Computed values

Within r²SCAN+rVV10, LaTh2 (space group P-3m1) is found to have a shear modulus of elasticity of 31 GPa and a modulus of elasticity in tension of 74.5 GPa.
BeCoAlO₄ (space group No. 62) was studied in r²SCAN+U, where its net spin moment equals 0.00 μB per atom.
CoRhO₃ (space group No. 161) was studied in r2SCAN meta-GGA, where its ΔHf equals -1.09 eV per atom.
Within r²SCAN+rVV10, BeGa₂Te₂ (space group No. 8) is found to have an average volume per atom of 25.1 A^3/atom.